Q: What does r2SCAN give for ScCuBe₄ (P6̄m2, No. 187)?
A: The resistivity at 300 K is 14.0 μΩ cm.

Task: estimate the PBEsol result for LiCa₂NiN₂ (Pmmm, No. 47).
Answer: resistivity at 300 K 3.0 μΩ cm

Task: estimate the PBEsol result for Zr₂GaAl₅ (Immm, No. 71).
Answer: resistivity at 300 K 10.8 μΩ cm

Task: estimate the r2SCAN result for Nb₂GeB₂ (P6̄m2, No. 187).
Answer: resistivity at 300 K 18.9 μΩ cm

Q: What does PBEsol give for TaRe₂Al (Fm3̄m, No. 225)?
A: The resistivity at 300 K is 11.2 μΩ cm.

Q: What does PBEsol give for BaAu (Cmcm, No. 63)?
A: The resistivity at 300 K is 22.4 μΩ cm.

Q: What does r2SCAN give for MgRh₄Al₃ (Im3̄m, No. 229)?
A: The resistivity at 300 K is 2.7 μΩ cm.

Q: What does PBEsol give for Li₂IrAl (F4̄3m, No. 216)?
A: The resistivity at 300 K is 6.3 μΩ cm.

Q: What does PBEsol give for NaBa2Pt (R-3m)?
A: The resistivity at 300 K is 39.9 μΩ cm.

Q: What does PBEsol give for La₂MgNi₂ (P4/mbm, No. 127)?
A: The resistivity at 300 K is 49.8 μΩ cm.

Q: What does r2SCAN give for Ti₂InH₂ (I4/mmm, No. 139)?
A: The resistivity at 300 K is 25.9 μΩ cm.

Task: estimate the r2SCAN result for Zr₂Al₃ (Fdd2, No. 43).
Answer: resistivity at 300 K 35.7 μΩ cm

Task: estimate the r2SCAN result for K₅H₂ (R3̄m, No. 166).
Answer: resistivity at 300 K 8.1 μΩ cm

Q: What does PBEsol give for HfCuGe₂ (P4/nmm, No. 129)?
A: The resistivity at 300 K is 20.9 μΩ cm.

Q: What does r2SCAN give for ScSbTe (P4/nmm)?
A: The resistivity at 300 K is 22.3 μΩ cm.

Q: What does r2SCAN give for Mg₂AlB₆ (P6/mmm, No. 191)?
A: The resistivity at 300 K is 4.9 μΩ cm.